{"compound": "Sr4BiO13P3", "space_group": "P21/m, #11", "method": "hybrid DFT (HSE06)", "calculated bandgap [eV]": 5.53}
{"compound": "Rb2NaPaTe4", "space_group": "P2/m", "method": "hybrid DFT (HSE06)", "calculated bandgap [eV]": 1.63}
{"compound": "C30H38N6O4", "space_group": "P-1, #2", "method": "hybrid DFT (HSE06)", "calculated bandgap [eV]": 3.80}
{"compound": "PuThRb2Se4", "space_group": "P2/m, #10", "method": "hybrid DFT (HSE06)", "calculated bandgap [eV]": 0.00}
{"compound": "PdNi", "space_group": "Pmma, #51", "method": "hybrid DFT (HSE06)", "calculated bandgap [eV]": 0.00}
{"compound": "ZrAgYS4", "space_group": "Imma, #74", "method": "hybrid DFT (HSE06)", "calculated bandgap [eV]": 1.45}
{"compound": "GaPdIrZr", "space_group": "F-43m, #216", "method": "hybrid DFT (HSE06)", "calculated bandgap [eV]": 0.00}
{"compound": "BeLiCsH4", "space_group": "P21/m, #11", "method": "hybrid DFT (HSE06)", "calculated bandgap [eV]": 5.24}